{"compound": "the reaction CH2NH* → CH2N* + H* on Al/Cu-terminated η2-CuAl(001) (axes b < c < a)", "method": "harmonic transition-state theory on optB88-vdW//rev-vdW-DF2", "remark": "the same calculation in rev-vdW-DF2 missed its lab check on barriers", "log10 k_fwd (s⁻¹) at 200 °C": -3.1, "log10 k_fwd (s⁻¹) at 300 °C": 0.1, "log10 k_fwd (s⁻¹) at 400 °C": 2.4, "log10 of the backward rate constant in site⁻¹ s⁻¹ at 300 °C and unit coverages": 2.4, "log₁₀ of the surface reaction probability per collision from the gas phase at 300 °C": 0.0}